Simulation summary

r2SCAN gives wurtzite AlN with Sr on 8.33% of the cation sites and Zr on 8.33% of the cation sites (stress-free, one quasi-random Al40Sr4Zr4N48 cell, single domain) (remark: not checked against measurements) a piezoelectric stress coefficient e$_{33}$ of 1.42 C m⁻², a piezoelectric stress coefficient e$_{31}$ of -0.56 C m⁻², a piezoelectric stress coefficient e$_{15}$ of -0.38 C m⁻² and a clamped-film piezoelectric coefficient e$_{31}$,f of -1.09 C m⁻².
RPBE//rev-vdW-DF2 gives Al(MeCp)I2 adsorbed on Al/Sc-terminated Al3Sc(111) (remark: the same calculation in rev-vdW-DF2 missed its lab check on binding energies) a harmonic ΔG$_{ads}$ at 200 °C, 10 Pa of 0.54 eV, a harmonic ΔG$_{ads}$ at 300 °C, 10 Pa of 0.82 eV and a harmonic ΔG$_{ads}$ at 400 °C, 10 Pa of 1.09 eV.
scalar-relativistic r2SCAN predicts that an isolated pair of neutral Sc and Ta atoms (lowest electronic state found) has a HOMO eigenvalue at an interatomic distance of 1.3 Å of -3.65 eV, a HOMO eigenvalue at an interatomic distance of 1.4 Å of -3.47 eV, a HOMO eigenvalue at an interatomic distance of 1.5 Å of -3.10 eV, a HOMO eigenvalue at an interatomic distance of 1.6 Å of -2.86 eV, a HOMO eigenvalue at an interatomic distance of 1.8 Å of -3.26 eV and a HOMO eigenvalue at an interatomic distance of 2 Å of -3.29 eV.
r2SCAN+rVV10 gives single Li atom on free-standing monolayer 1H-WSe$_{2}$ with a single W vacancy (adsorption geometry, approach from the underside) a Q$_{B}$(Li) of 0.89 e, a Hirshfeld moment on Li of 0.00 Bohr magnetons, a net spin magnetization of 1 Bohr magnetons and a shortest lithium–selenium distance of 2.38 angstrom.
PBEsol gives B solute at the Ru(0001)∥bcc-Ta(110) CSL interface (one solute atom per 0.76 nm², with Ta strained 0.2% and -1.8% to fit a 6:5 surface-cell match at 19.5° rotation) (remark: not checked against measurements; an idealized interface, with no sites tried inside the Ta) a minimum segregation energy over all sites, relative to an interstitial site in bulk Ru (negative if bound) of -1.20 eV.
HSE06 gives N on Si's site next to a vacancy of Si in diamond cubic Si (Fd-3m) (net spin 1 μB at charge 0 and 0 μB at charge -1) (remark: the spin is unsure; such energies were too low in their lab check) a vertical optical emission energy, conduction band to defect, charge 0 before capture of 0.08 eV, a vertical excitation energy from the defect level to the CBM, initial charge state -1 of 0.63 eV, a vertical emission energy for radiative capture of a hole by the defect in charge state -1 of 0.51 eV and a vertical excitation energy from the VBM to the defect level, initial charge state 0 of 1.06 eV.
optB88-vdW//rev-vdW-DF2 gives the reaction Ni(Me-amd)* → Ni* + Me-amd* on Al/Ni-terminated NiAl(110) precovered with 12.8 Al per nm² (0.94 nm² cell, Me-amd: N,N'-dimethylacetamidinate) (remark: this method puts whole depositions too far uphill) a Δ$_{r}$E for separately adsorbed species of -0.35 eV.
RPBE on r2SCAN+rVV10 geometries gives one Pb atom on defect-free freestanding single-layer InSe (remark: not checked against measurements) a cross-layer diffusion barrier starting at the landing site of 2.23 eV.
optB88-vdW//r2SCAN+rVV10 gives the reaction [C4H10O3P]* + Ru(dmbd)(CO)3 → [C4H10O3P]Ru(dmbd)(CO)2* + CO (Ru(dmbd)(CO)3 = tricarbonyl(2,3-dimethylbutadiene)ruthenium) at a full inhibitor layer of butylphosphonic acid (bound by BuPO3H2 → PC4H10O3* + ½ H2; 5.4 per nm²), less one molecule per cell, on bare Cu(111) (1.48 nm² cell) (remark: not checked against measurements; from a constrained structure, not a true saddle; the reference layer relaxed to a lower form) a ΔE$_{TS}$ (vs. separated reactants) of 2.62 eV and a ΔE‡ (from the adsorbed state) of 3.26 eV.
transition-state theory on ωB97M-V//r2SCAN+rVV10 predicts that the reaction MoH(C5H5)2* + H2 → MoH2(C5H5)* + CpH on amorphous SiO2 with 4.1 OH per nm², carrying the product of O-H* + MoCp2H2 → O-MoH(C5H5)2* + H2 (1.45 nm² cell, gas at 10 Pa) (remark: not checked against measurements; from a constrained structure, not a true saddle; one patch of a glass that a learned potential made; the precursor's own reaction is doubtful; the slab has a lower form; with estimated vibrations) has an Arrhenius activation energy of the surface reaction starting from the adsorbed state at 250 °C of 2.28 eV, a log k (base 10, k in s⁻¹) for the surface reaction from the adsorbed state at 250 °C of -10.5 and a log10 of the reaction probability per impingement at T = 250 °C of -23.1.
CCSD(T)//ωB97X-D3(BJ) gives the gas-phase reaction Si(CH3)3(N(CH3)2) + SiH(NH2)3 → SiH(CH3)3 + Si(NH2)3(N(CH3)2) (second reactant: a molecular model of a hydride on nitride; surface modeled: silicon nitride) (remark: not checked against measurements) a H(products) − H(reactants) at 298 K of -14.4 kJ/mol.
r2SCAN predicts that a Zn atom (with a share of the trapped electrons; neighbours O at 2.02, 2.07 and 2.08 Å; nearest metal Zn at 2.51 Å; 1.6 Å from the defect) at an O vacancy (charge 0; the missing O was bonded to 2 In and 2 Zn; nearest metals Zn at 1.6 Å, Zn at 1.7 Å, In at 1.9 Å, In at 2.6 Å and Ga at 3.4 Å) in amorphous phase of In-Ga-Zn-O with 2:1:2 cation stoichiometry (remark: not checked against measurements; a learned potential made the glass; with the core hole its sign may differ) has an initial-state chemical shift of the Zn 1s binding energy from its mean in the defect-free film of 0.94 eV and a ΔE$_{B}$(Zn 1s, initial state) with respect to the same site in the defect-free cell of 0.43 eV.
HSE06 on r2SCAN geometries gives an O atom (neighbours Ga at 1.82 Å (which has 3 O), Ga at 1.96 Å (5 O), In at 2.14 Å (6 O); 3.2 Å from the defect) at an O vacancy (charge +1; the missing O was bonded to 2 In and 1 Ga; nearest metals Ga at 1.9 Å, In at 2.1 Å, In at 3.0 Å, Ga at 3.7 Å and Ga at 3.7 Å) in amorphous InGaZnO4 (remark: not checked against measurements; a learned potential made the glass; it may ionize in a larger cell; this form is never the stable one in HSE06) an oxygen-17 isotropic hyperfine coupling (HFC) of -39.9 MHz, an oxygen-17 principal hyperfine parameter A of smallest magnitude of -32.7 MHz, an oxygen-17 principal hyperfine parameter A of intermediate magnitude of -32.9 MHz and a ¹⁷O HFC tensor principal value of greatest magnitude of -54.2 MHz.
r2SCAN+rVV10 predicts that t-Hf$_{0.5}$Zr$_{0.5}$O$_{2}$ (space group P42/nmc) co-doped with 3.12% Y and 3.12% Gd on cation sites plus 1.56% compensating V_O per O site (stress-free, Hf$_{15}$Zr$_{15}$YGdO$_{63}$ SQS supercell, one configuration) (remark: this method missed its lab check) has an energy relative to the polar orthorhombic Pca2_1 phase of 20.0 meV per formula unit.
r2SCAN-D4//ωB97X-D3(BJ) gives the gas-phase dissociative electron attachment e⁻ + SiCpH → SiH⁻ + Cp (remark: not checked against measurements) a 0 K thermochemical limit for the reaction of 1.55 eV.
r2SCAN+rVV10 gives w-Ga$_{0.75}$Sc$_{0.25}$N:Lu with Lu at 4.17% of cation sites (stress-free, Ga$_{34}$Sc$_{12}$Lu$_{2}$N$_{48}$ SQS supercell, one configuration) a Ga effective coordination number of 4.0, a mean bond length of gallium atoms of 1.958 angstrom, a Sc effective coordination number of 4.0, a mean bond length of scandium atoms of 2.079 angstrom, a Lu effective coordination number of 4.0 and a mean bond length of lutetium atoms of 2.154 angstrom.
RPBE//r2SCAN+rVV10 gives the reaction Cl* + H* → HCl(g) (recombinative desorption) at the two atoms of one dimer (Si-Cl and Si-H) on Si(001)-(2×1):H with one Sb atom in the nearest like top-layer position not directly bonded to the reaction site, which is itself not part of the H coverage (H-free Sb, 2.36 nm² cell) (remark: not checked against measurements) a ΔE$_{rxn}$ (separated products) of 2.49 eV, an energy of reaction to the adsorbed products (desorption not included) of 2.54 eV and an energy of desorption of the gaseous product of -0.05 eV.
ωB97M(2)//PBE0-D3(BJ) gives the gas-phase reaction WCl4 + H2 → WHCl3 + HCl (remark: not checked against measurements) a molar enthalpy of reaction, Δ_rH_m, at 298 K of 94.1 kJ/mol.
HSE06 on r2SCAN+rVV10 geometries predicts that zinc-blende-type Ga$_{0.75}$Sc$_{0.25}$N alloyed with Al at a cation fraction of 50% (stress-free, Al$_{24}$Sc$_{12}$Ga$_{12}$N$_{48}$ SQS supercell, one configuration) (remark: not checked against measurements) has a valence-band maximum relative to that of the wurtzite phase, aligned at the anions of -0.14 eV and an E$_{CBM}$ − E$_{CBM}$(wurtzite), aligned at the anions of -0.61 eV.
r2SCAN gives a Ga atom (bonded to 5 O; 3.51 Å from the defect) at an O vacancy (charge +2; the missing O was bonded to 3 Ga; nearest metals Ga at 2.4 Å, Ga at 2.5 Å, Ga at 2.6 Å, Ga at 3.5 Å and Ga at 3.5 Å) in amorphous-phase Ga$_{2}$O$_{3}$ (remark: not checked against measurements; a learned potential made the glass; includes a lasting rearrangement of the glass; without the cell's charged background, about 0.2 eV higher per unit of positive charge; with the core hole its sign may differ) an initial-state chemical shift of the Ga 1s binding energy from its mean in the defect-free film of 0.04 eV and a ΔE$_{B}$(Ga 1s, initial state) with respect to the same site in the defect-free cell of 0.15 eV.
LAK gives rock-salt scandium monophosphide (Fm-3m) (r2SCAN-optimized geometry) a mean Fermi velocity v$_{F}$ of 6.95 ×10⁵ m/s.
r2SCAN ΔSCF on r2SCAN+rVV10 geometries predicts that an O atom (bonded to H and C, and to Ti of the surface) of intact adsorbed MeOH on clean TiN(100) surface (surface concentration Γ = 0.86 nm⁻²) (remark: its lab check passed, but had no case like this) has an O 1s binding energy (referenced to the Fermi level, calibrated to one measured line) of 534.45 eV.
r2SCAN on HSE06 geometries predicts that a $\mathrm{N_{Ga}}$ center in wurtzite gallium mononitride (P6$_{3}$mc) (charge +3, spin 1/2, about Cs symmetry, nucleus: Ga with 4 N at 1.93 to 1.97 Å, 4.96 Å from the atom with the most spin) (remark: rough, as it's sensitive to the k-mesh; the isotropic part lacks core polarization; in a test radical the isotropic part was over 25% off the all-electron value) has an isotropic hyperfine parameter a(⁶⁹Ga) of -5.21 MHz and a Ga-69 dipolar hyperfine constant A$_{dip}$ (A∥ = A$_{iso}$ + 2A_dip) of 0.46 MHz.
PBEsol gives disorder due to antisite defects in cubic PtAl (P2$_{1}$3) (long-range order parameter S = 0.75, with 1 fully ordered and 0 fully disordered) a N(E$_{F}$) of 0.29 states/(eV atom) and a per-atom energy increase over the pristine crystal of 0.201 eV per atom.